Computed values

Q: What does ωB97M-V/SMD//B3LYP-D4 give for the first intermediate in the aqueous cleavage of the Si-N bond of Si(NHSiH3)F2-NHSiH3 (a cluster model of silicon nitride) by H3PO4 with H3O⁺ (3 further explicit waters, etchant at 1 mol/L, its parts already together, associative path; at this point: adduct)?
A: The Si-N WBO (bond to leaving group) is 0.85, the charge of the central Si in Knizia's intrinsic atomic orbital scheme is 1.90 e, the leaving N atom charge (IAO) is -1.18 e and the Si–O Wiberg index for the newly created bond is 0.63.

Q: What does LAK on r2SCAN geometries give for a Ga atom (bonded to 5 O; 3.56 Å from the defect) at an O vacancy (charge +2; the missing O was bonded to 3 Ga; nearest metals Ga at 2.1 Å, Ga at 2.5 Å, Ga at 2.8 Å, Ga at 3.1 Å and Ga at 3.2 Å) in a-InGaO (In:Ga = 1:5) (remark: such values missed their lab check; a learned potential made the glass)?
A: The ⁷¹Ga quadrupolar coupling constant C_Q is -23.2 MHz.

Task: estimate the r2SCAN+rVV10 result for the reaction HF(g) → HF(surface, split or whole) on AlN(0001) at θ(F) = 0.75 ML with respect to top-layer Al, with 4.0 × 10¹⁴ HF cm⁻² adsorbed (simulation cell with a 1.00 nm² cross-section parallel to the surface) (remark: not checked against measurements; a rebuilt layer, which a real surface needn't reach; the polar slab has an unscreened field).
Answer: mean energy of reaction for building up this coverage from zero -2.33 eV and interval-averaged reaction energy (coverage from 2.0/nm² to the current coverage) -2.50 eV

Q: What does LAK on r2SCAN geometries give for a Ga atom (bonded to 4 O; 2.91 Å from the defect) at an O vacancy with one H 3.0 Å away (charge -1; as H on metal; the missing O was bonded to 2 Ga and 2 Zn; the metals nearest to the vacant site are Ga at 1.1 Å, Ga at 1.7 Å, Zn at 2.5 Å, Ga at 3.2 Å and Zn at 3.4 Å) in a-GaZnO (Ga:Zn = 2:1) (remark: such values missed their lab check; a learned potential made the glass; metals trap two of the electrons; includes a lasting rearrangement of the glass)?
A: The ⁷¹Ga quadrupolar coupling constant C_Q is -10.4 MHz.

Task: estimate the HISS result for a Si dangling bond (backed by three Si) near the interface of HfSiO4 on Si(001) (0.6 Å into the Si from interface 1, the upper (001) face of Si against HfSiO4, total charge 0, reaction: Si• + H2S → Si-SH + H) (remark: one path at one site in one model; a route with other bond changes is lower; the released atom ends up bonded, not free; an end point may not be fully relaxed; more than one step, with one saddle converged; not checked against measurements).
Answer: relative energy of the transition state (zero: separated neutral dangling bond and H2S gas molecule) 1.32 eV

Task: estimate the rev-vdW-DF2 result for Al(N(CH3)2)Cp adsorbed on Al-terminated D023-ZrAl3(110).
Answer: Bader charge on the adsorbate (net) -0.70 e, work function shift on adsorption at 1 adsorbate per 1.47 nm² -0.62 eV and highest harmonic vibrational frequency of the adsorbate 3140 cm⁻¹

Q: What does CCSD(T)//ωB97X-D3(BJ) give for the gas-phase dissociative electron attachment e⁻ + YCl2(NHtBu) → YCl2 + NHtBu⁻ (remark: not checked against measurements)?
A: The thermochemical threshold at 0 K is 3.38 eV.

Task: estimate the r2SCAN on HSE06 geometries result for v_Ge-Bi_Ge in diamond-cubic germanium (Fd-3m, #227) (at the measured lattice, charge -2, spin 1/2, about Cs symmetry, nucleus: Ge with 4 Ge at 2.45 to 2.46 Å, 4.26 Å from the atom with the most spin, mean of 2 alike) (remark: probably depends on the cell's size; sensitive to the k-mesh).
Answer: N↑ − N↓ in the atom's Voronoi cell 0.018 electrons

Task: estimate the HISS result for H_i-S_N in hexagonal gallium nitride (spin state with total moment 0 μB for defect charge +2 and 1 μB for defect charge +1) (remark: one charge is never the lowest (negative U); the pair isn't bound at some charges; from an extrapolated curve; such barriers missed their lab check, and real ones can be far lower).
Answer: classical barrier for electron capture at charge state +2 (configuration-coordinate diagram) 0.03 eV, nonradiative electron capture barrier in the Marcus approximation, charge state +2 before capture 0.03 eV and Marcus barrier for hole capture in charge state +1 1.41 eV

Task: estimate the LC-ωPBE-D3(BJ)/SMD//B3LYP-D4 result for H2O2 attack on the Ge-O bond of Ge(OH)3-OH in water, with the O-O bond of H2O2 kept intact (microsolvated by 3 extra waters, 1 mol/L etchant, associative route) (remark: this method missed its lab check).
Answer: effective activation Gibbs energy at 25 °C (maximum rise above the lowest preceding minimum, reactants included) 58.9 kJ mol⁻¹ and log10 of the reaction rate per bond in 1/s from the Eyring equation at 25 °C with 1 M etchant 2.5

Q: What does RPBE-D3//r2SCAN+rVV10 give for MoCl5 on chlorinated monoclinic HfO2(-111) with 2.3 terminal and 6.9 bridging Cl per nm² (non-dissociative adsorption, θ = 0.76 nm⁻²) (remark: not checked against measurements)?
A: The adsorbate binding energy Eb (more negative = stronger binding) is -0.46 eV.

Q: What does r2SCAN+rVV10 give for the etch step (*Ge)(*Si)(*SiCl)SiCl + Cl(g) → (*Ge)(*SiCl)SiCl2 + *Si• (Cl• breaking the Si-Si back bond; Ge in place of one of the site's Si neighbours) on silicon (100)-(2×1) with a single chlorine on each dimer atom (simulation cell with a 1.18 nm² cross-section parallel to the surface) (remark: without the halogen atom's spin-orbit coupling)?
A: The ΔZPE_ads (before reaction) is 0.01 eV and the zero-point energy correction to the reaction energy, from separated reactants to product is 0.02 eV.

Task: estimate the r2SCAN+rVV10 result for an adsorbed Ru5 cluster on an α-cristobalite SiO2(101) slab with areal densities of 2.4 nm⁻² for OSi(CH3)3 and 2.4 nm⁻² for OH (energetically preferred 3D or upright adsorption geometry) (remark: may include a change of the surface itself; an atom lies within the surface).
Answer: shortest intracluster Ru–Ru distance 2.22 Å, minimum distance to surface H atoms 1.88 Å, Q_Bader of the cluster 0.17 e, cluster-projected net spin moment, Hirshfeld scheme 1.9 Bohr magnetons and E_adh (vs. isolated cluster at its as-adsorbed geometry, positive if bound) 2.58 eV

Task: estimate the r2SCAN+rVV10 on rev-vdW-DF2 geometries result for an ordered monolayer of the thiol C6H6S (R-SH → RS* + H*, R = phenyl, H* on a surface anion) on pristine (010) surface of β-Ga2O3 (remark: this kind of calculation missed its lab check).
Answer: packing density with the lowest energy per molecule among 1.46, 2.91 and 4.37 1.46 molecules/nm²

Task: estimate the r2SCAN+rVV10 result for an N atom (bonded to 2 C and Ta; one of 3 alike) of intact adsorbed Ta(NMe2)5 on pristine α-Al2O3(0001) (θ = 0.73 nm⁻²) (remark: partly dissociated, with a bond stretched by over 18%; at best metastable, as a reacted form is lower).
Answer: N-C bond length (min) 1.44 Å, maximum N–C bond length 1.45 Å, bond distance R(N–Ta) 1.95 Å and height above the topmost non-hydrogen atom of the adsorbate-free surface 3.7 Å

Q: What does rev-vdW-DF2 give for the band of the antisymmetric Mg-F stretch of F bonded to three Mg (mixed with the Mg-F stretch of F bonded to three Mg; motion of the slab's own bonds; 15 modes per cell) on fluorinated MgO(111), with 13.1 bridging F per nm² (cell covering 0.9 square nanometres) (remark: not checked against measurements)?
A: The infrared intensity per cell for polarization perpendicular to the surface is 0.0 km/mol.

Q: What does HSE06 on r2SCAN geometries give for a Zn atom (bonded to 4 O; 2.84 Å from the defect) at interstitial H (charge +1; as a hydroxyl; nearest metals Ga at 2.5 Å, Ga at 2.6 Å, Ga at 2.6 Å, Zn at 2.7 Å and In at 2.8 Å) in a-InGaZnO (In:Ga:Zn = 2:3:1) (remark: such values missed their lab check; a learned potential made the glass)?
A: The ⁶⁷Zn quadrupolar coupling constant C_Q is 18.3 MHz.

Q: What does HSE give for the point defect Cd_Zr in monoclinic zirconia (P2_1/c, #14) (charge -1, spin 1/2, about C1 symmetry, nucleus: Zr with 7 O at 1.99 to 2.32 Å, 4.71 Å from the atom with the most spin) (remark: this charge is never the stable one; the isotropic part lacks core polarization)?
A: The axial hyperfine parameter b of ⁹¹Zr (defined by A∥ = a + 2b) is -1.10 MHz.

Task: estimate the r²SCAN result for interstitial Al in ZrSiO4 (I41/amd) (in the lowest form on its migration path) (remark: not checked against measurements).
Answer: defect relaxation volume in charge state +3 at EF = E_VBM 9.0 Å3 and defect relaxation volume in charge state +3 at EF = E_CBM 22.2 Å3

Task: estimate the RPBE result for a single antimony atom on the (100) face of platinum (remark: the same calculation in r2SCAN+rVV10 missed its lab check on barriers).
Answer: hopping diffusion barrier E_hop along the lowest-barrier direction 1.091 eV

Q: What does ωB97M-V/C-PCM//B3LYP-D4 give for the aqueous cleavage of the Si-P bond of SiF3-PH2 (a cluster model of phosphorus-doped silicon) by HF (microsolvated by 3 extra waters, 1 mol/L etchant, associative route) (remark: this method missed its lab check)?
A: The ΔG(INT3, adduct) vs. separated reactants at 25 °C is -65.4 kJ mol⁻¹, the ΔG‡ of TS4 measured from the separated reactants at 25 °C (Si–P scission and H transfer) is -42.2 kJ mol⁻¹ and the free energy of the product complex with respect to the isolated reactants at 25 °C is -81.9 kJ mol⁻¹.

Task: estimate the r2SCAN+rVV10 result for the etch step (*N)2(*NH)SiF + HF(g) + H2O(g) → (*N)2SiF2···*NH2 + H2O(g) (HF adding across the Si-N back bond (to *NH), with H2O as the proton's relay; biaxially strained by -2%) on β-Si3N4(0001) with NH2 and NH coverages of 6.0 and 6.0 nm⁻² (computational cell spanning 1.44 nm² in the surface plane) (remark: not checked against measurements; other bonds change too).
Answer: energy of the separated products relative to the separated reactants 0.15 eV, reaction energy from separated reactants to adsorbed products -0.34 eV and desorption energy of the gas-phase product 0.49 eV

Q: What does rev-vdW-DF2//r2SCAN+rVV10 give for N2H4 adsorbed on hydroxylated wurtzite ZnO(0001) with 5.6 bridging OH per nm² (non-dissociative adsorption, θ = 0.92 nm⁻²) (remark: not checked against measurements; the slab has an unscreened polarization field; a bond of the surface opens)?
A: The adsorbate binding energy Eb (more negative = stronger binding) is -1.57 eV.

Q: What does PBEsol ΔSCF on r2SCAN+rVV10 geometries give for a Ti atom (in C9H24N3Ti; bonded to 3 N, and to 2 Si and Ti of the surface) of reacted Ti(NEtMe)4 (split into C9H24N3Ti (on Si and Ti) and C3H8N (on Ti)) on bare C54-TiSi2(001) (coverage 0.64 per nm²) (remark: its lab check passed, but had no case like this; the thin slab distorts; the surface is metastable, as it has a lower form; its calibration, in a metal, may not carry over; other products may be lower; less sure for a transition metal in a compound)?
A: The BE(Ti 2p3/2) relative to the Fermi edge with single-line experimental calibration is 454.68 eV.

Task: estimate the DD-PBE0 on HSE06 geometries result for F_O-F_O in cubic yttrium oxide (charge +1, spin 1/2, about C1 symmetry, nucleus: F with 4 Y at 2.29 to 2.42 Å, part of the defect, 2.42 Å from the atom with the most spin) (remark: this charge is never the stable one).
Answer: a_iso(¹⁹F) 204 MHz, anisotropic ¹⁹F hyperfine constant b (A∥ = a + 2b) 27.3 MHz and N↑ − N↓ in the atom's Voronoi cell 0.093 electrons

Q: What does r2SCAN+rVV10 give for one Xe atom in amorphous GeS2 (at one cell's bottleneck, centred 2.59 Å from the nearest atom of the undisturbed glass, closest contact Xe to S 3.30 Å, at the transition state) (remark: a learned potential made the glass; the top is approximate, as no saddle converged)?
A: The guest harm. vib. freq. (highest, glass fixed) is 100 cm⁻¹ and the harmonic wavenumber ν̃ of the 2nd highest guest mode in a rigid glass matrix is 60 cm⁻¹.

Task: estimate the HSE result for the point defect Ta_Ga in zinc-blende gallium phosphide (charge 0, spin 1, about Td symmetry, nucleus: P with 3 Ga at 2.37 Å and 1 Ta at 2.42 Å, 2.42 Å from the atom with the most spin, mean of 4 alike) (remark: the isotropic part lacks core polarization).
Answer: ³¹P principal hyperfine coupling constant (smallest in magnitude) -52.4 MHz, ³¹P A-tensor principal component of second-largest magnitude -52.4 MHz and ³¹P HFC Azz (principal value of largest magnitude) -57.6 MHz

Task: estimate the r²SCAN result for an In atom (bonded to 6 O at 2.08 to 2.35 Å) in a-InGaZnO (In:Ga:Zn = 3:1:1) (sample 7, generated by quenching, no defect introduced) (remark: such values missed their lab check, which had only other elements; a learned potential made the glass).
Answer: ¹¹⁵In NQCC (C_Q) 144 MHz and EFG tensor asymmetry 0.83

Task: estimate the r²SCAN result for Ru_Sc at the Σ11 (113)[1-10] symmetric tilt boundary in L1_2-ordered Al3Sc (solute on the Sc site 2.6 Å away from the interface plane, boundary area of 1.11 nm² per solute atom) (remark: not checked against measurements).
Answer: segregation energy from substitutional solution in the Al3Sc bulk (negative when the solute is bound) -0.17 eV

Q: What does HSE06 (partly with r2SCAN force constants) + T-matrix and Boltzmann transport give for the point defect Sn_C in 3C-silicon carbide (F-43m, #216) (q = +2, S = 2/2, without phonon–carrier scattering, n_def = 1×10²⁰ cm⁻³) (remark: the same calculation in r2SCAN missed its lab check on dopants that give free carriers; leaves out scattering by the defect's spin or reorientation; rough, as its electronic state depends on the k-points)?
A: The mode-averaged phonon scattering rate at 2 THz due solely to defect-induced mass disorder is 1.2 ns⁻¹, the mode-averaged phonon scattering rate at 3 THz due solely to defect-induced mass disorder is 10 ns⁻¹, the mode-averaged phonon scattering rate at 4 THz due solely to defect-induced mass disorder is 79 ns⁻¹, the mode-averaged phonon scattering rate at 6 THz due solely to defect-induced mass disorder is 300 ns⁻¹, the mode-averaged phonon scattering rate at 8 THz due solely to defect-induced mass disorder is 83 ns⁻¹ and the mode-averaged phonon scattering rate at 12 THz due solely to defect-induced mass disorder is 72 ns⁻¹.

Q: What does r2SCAN+rVV10//rev-vdW-DF2 give for the reaction CH3OH* + O* → CH3O* + OH* on Mo(110) precovered with 10.7 O per nm² (1.12 nm² cell) (remark: the same calculation in rev-vdW-DF2 missed its lab check on clean surfaces' barriers; the layer rearranges into a lower form than its reference; the layer has a lower arrangement that the search missed; the layer rearranges into a higher form than its reference, and a lower one may exist)?
A: The activation barrier for the back reaction starting from separately adsorbed products is 1.52 eV.

Q: What does rev-vdW-DF2//r2SCAN+rVV10 give for the reaction In(PEt3)* + PEt3(g) → In(PEt3)2* at a top In atom (originally bonded to 6 F) on InF3(01-12) (1.17 nm² cell) (remark: not checked against measurements; a state may be metastable; crowded by its periodic images)?
A: The energy of reaction for ligand uptake is -0.36 eV.